Calculated properties

When Mo_Sb in stibnite antimony trisulfide (Pnma, no. 62) (substitutional on Wyckoff letter c (multiplicity 4), sulfur coordination number 5, mean neighbour distance 2.70 Å) is calculated with DD-RSH-CAM (remark: a charge may not be stable), the zero-phonon line for electron capture in charge state +1 is 1.28 eV, the lattice relaxation energy for electron capture by the +1 charge state is 0.31 eV, the average phonon energy for electron capture in charge state +1 is 32 meV, the HR factor S, lower limit (e⁻ capture, charge state +1) is 9.7, the classical CC-diagram barrier to nonradiative electron trapping by a defect of charge +1 is 0.75 eV and the free-to-bound emission peak (radiative electron capture, initial q = +1) is 0.97 eV.
We ran HSE06 on Br_O in beta-gallium oxide (charge +2, spin 1/2, on the O site with 3 Ga at a mean 1.91 Å, about C1 symmetry, nucleus: O with 3 Ga at 1.93 to 2.16 Å, with the most spin) (remark: this charge is never the stable one) and found that its p-orbital spin population in the atom's PAW sphere is 0.545 electrons.
When Ni on Si's site at the C core of the Lomer edge dislocation in SiC (F-43m) (Burgers vector 1/2⟨110⟩, line along ⟨110⟩, glide plane (001), core structure: 5/7 ring, one defect per 12.3 Å of line) is calculated with HSE06 on r2SCAN geometries (remark: not checked against measurements; the crystal between the cell's cores is strongly sheared), the most stable charge state at the dislocation core with the Fermi level at mid-gap is -1 e, the thermodynamically stable defect charge state in bulk, midgap Fermi level is -1 e, the ε(+1/-1) − E_VBM,bulk at the core is 1.03 eV, the ε(-1/-2) − E_VBM,bulk at the core is 1.47 eV, the ε(+2/+1) − E_VBM in the bulk is 0.06 eV and the ε(+1/0) − E_VBM in the bulk is 0.50 eV.
When the band of the Si-Cl stretch of Cl bonded to Si (the lower in wavenumber of 2 such; one mode per cell) at the reacting site after the step O-Si(SiCl3)Cl2* + H2O → O-Si(SiCl3)Cl(OH)* + HCl (earlier: Si2Cl6 binds at O-H and loses Cl as HCl; SiCl3 = trichlorosilyl) on amorphous InGaZnO₄ with 6.9 OH/nm² (cell covering 1.2 square nanometres) is calculated with r2SCAN+rVV10 (remark: not checked against measurements; one small patch, and a learned potential made the glass; the product may have lower forms), the infrared band strength per cell for out-of-plane polarisation is 4.9 km/mol.